DFT results

When the coherent interface of C54 TiSi2(001) with Al-terminated α-Al2O3(0001) (surface cells 1:1, twist θ = 0.1°, ε(Al2O3) = 0.4% and -0.2%, a < b < c) is calculated with PBEsol (remark: not checked against measurements; an idealized interface; a lower structure may exist; the interface was relaxed in a higher electronic state; its electronic or magnetic state is unsure), the work of cleavage in TiSi2, interfacial layer retained at the interface is 2.60 J/m2.
When the coincidence interface of C54 TiSi2(001) with Ti-terminated TiN(111) (surface cells 7:19, twist θ = 4.2°, ε(TiN) = -3.1% and -3.6%, a < b < c) is calculated with RPBE (remark: not checked against measurements; an idealized interface; the partner is strained, as a thick film wouldn't be; the interface was relaxed in a higher electronic state; its electronic or magnetic state is unsure), the work of cleavage in TiSi2, interfacial layer retained at the interface is 2.55 J/m2.
We ran r2SCAN on the coherent interface of C54 TiSi2(001) with O-terminated α-quartz SiO2(0001) (matched at 1:1 surface cells, rotated by 0.1°, SiO2 strained by -2.9% and -3.4%, with a the shortest axis and c the longest) (remark: not checked against measurements; an idealized interface; the partner is strained, as a thick film wouldn't be; the bare oxygen-rich face may have a lower form) and found that its work of cleavage in TiSi2, interfacial layer retained at the interface is 3.26 J/m2.